First-principles data

HSE06 gives near-interfacial V_O in an amorphous ZrO2/Al2O3 bilayer, both layers amorphous (d = 4.2 Å from interface 2 into a-Al2O3, local coordination 3 × Al) (remark: one site in one model; a metastable level; this method missed its lab check; includes rebonding) a vertical transition level relative to the a-ZrO2 valence band maximum, q = +1 → 0 of 5.13 eV, a lattice relaxation energy following the vertical +1 → 0 transition of 1.74 eV, a vertical transition level relative to the a-ZrO2 valence band maximum, q = 0 → +1 of 1.34 eV, a lattice relaxation energy following the vertical 0 → +1 transition of 2.05 eV and a mass-weighted displacement ΔQ between charge states +1 and 0 of 8.8 amu^½ Å.
HSE06 predicts that hydrogen interstitial near the heterointerface of an amorphous ZrO2 film on amorphous SiO2 (host a-SiO2, depth from interface 1: 1.3 Å, bonded neighbors: 1 O at q = +1, 1 Si at q = -1) (remark: one site in one model; one charge is only metastable; the H stays a proton, with its electrons on the stack's own atoms; this method missed its lab check; includes rebonding) has a vertical transition level relative to the a-ZrO2 valence band maximum, q = 0 → +1 of 1.32 eV, a lattice relaxation energy following the vertical 0 → +1 transition of 3.90 eV and a mass-weighted displacement ΔQ between charge states +1 and 0 of 11.3 amu^½ Å.